DFT results

1. NiCu6Zn in P4/mmm, No. 123: PBEsol lowest zone-center optical phonon frequency (negative if imaginary) 122.0 1/cm, phonon-limited basal-plane resistivity at 300 K 4.166 μΩ·cm, ρ_ph(300 K) along c 3.501 μΩ·cm, e-ph coupling constant 0.137, electron MFP at 300 K 24.04 nm
2. InGa3Te3Se in P3m1, No. 156, (0001) biaxial strain, ε = -1.5%: PET-OMat-S+D3(BJ) (machine-learned potential) lowest zone-center optical phonon frequency (negative if imaginary) 19.49 1/cm
3. Heusler ZrPd2In: PBEsol lowest zone-center optical phonon frequency (negative if imaginary) 83.19 1/cm
4. CuAl5 in P-3m1, No. 164: HSE06 lowest zone-center optical phonon frequency (negative if imaginary) 81.42 1/cm